DFT (r2SCAN) run on stannite-type Cu2HgGeS4, Hg-site Se, sublattice concentration 1/4 finished: lattice parameter a = 5.566 Å, unit cell dimension c = 10.35 Å, average distance from the impurity site to the 4 nearest atoms = 2.695 Å, volume change per atom = 0.726 %
DFT (r2SCAN) run on SrH4O2I2 (space group C2/m), I-site Se, sublattice concentration 1/6 finished: net spin magnetic moment per cell = 1 Bohr magnetons, max. atomic spin moment ms = 0.608 Bohr magnetons
hybrid DFT (HSE06) run on PtSiSb (space group Pbca), neutral Pt on the Sb site, periodic cell with 24 atoms finished: computed E_gap (HOMO-LUMO) = 0.000 eV
r2SCAN+SOC run on palladium rhodium selenide PdRhSe3 (space group R-3), (10-10) slab, 7.3 Å slab finished: WF = 5.21 eV
DFT (r2SCAN) run on intermetallic W4Mo4Cr (100) (space group Fmmm), 8.8 Å slab finished: average distance from each atom to its closest neighbor = 2.624 Å, slab thickness between the outermost nuclei = 6.567 Å, minimum interatomic distance = 2.548 Å
GAM run on chalcopyrite BeSiAs2 (space group I-42d) finished: ΔEf = 0.09 eV/atom
DFT (PBEsol) run on monocalcium aluminate (CaAl2O4) (space group P2_1/m), (010) slab, 7.5 Å slab finished: CBM depth below vacuum = 1.48 eV
PBEsol+SOC run on intermetallic FeCoPd2 (space group I4/mmm) finished: magnetic moment per atom = 1.37 μB/atom
PET-OMat-S (machine-learned potential) run on hafnium cobalt tin antimonide Hf8Co4Sn3Sb (space group Cm) finished: isotropic shear modulus μ (Hill approximation) = 39.43 GPa, polycrystalline Young's modulus (Hill) = 105.9 GPa, maximum zone-centre vibrational frequency of the computational cell = 240.7 cm^-1, mixing energy relative to Hf2CoSn and Hf2CoSb in the P21/m structure = 3.346 meV atom⁻¹, Poisson's ratio (Hill) = 0.343, polycrystalline longitudinal sound velocity = 3.814 km s⁻¹
DFT (PBEsol) run on PdNi (space group C2/m), (001) surface, 4.3 Å film finished: WF = 5.19 eV
hybrid DFT (HSE06) run on Cu2GeO3 (space group Cc) finished: minimum interatomic distance = 1.722 Å
DFT (r2SCAN) run on radium gallium arsenide RaGaAs (space group P3m1), (11-20) slab, 13.1 Å slab finished: computed band-gap energy = 0.15 eV
DFT (r2SCAN) run on intermetallic CoSn4 (010) (space group Ccce), 17.2 Å slab (remark: doubtful: this method may have relaxed the cell to another structure than the given one) finished: WF = 4.61 eV
r2SCAN+rVV10 run on Sb6SeTe8 (space group C2/m) (remark: doubtful: it includes the strain energy of another functional's geometry) finished: ΔEf = -0.15 eV/atom
hybrid DFT (HSE06) run on Ca2MgO3 (space group Immm), (010) surface, 11.6 Å film finished: surface energy γ = 0.68 J/m^2
TM run on Fe2Co2Al (space group R-3m), (0001) surface, 12.3 Å film finished: computed band-gap energy = 0.00 eV